Computed values

Compound & Method & Remark & log10 k$_{fwd}$ (s⁻¹) at 200 °C & log10 k$_{fwd}$ (s⁻¹) at 300 °C & log10 k$_{fwd}$ (s⁻¹) at 400 °C \\
\hline
the reaction OOH* → OH* + O* on Ru(0001) & harmonic transition-state theory on rev-vdW-DF2 & this method missed its lab check on barriers; a bond is so stretched that an adsorbate may be little more than its pieces; the path may not begin at the reactant's pose; no saddle was found on the path & 12.9 & 13.0 & 13.1 \\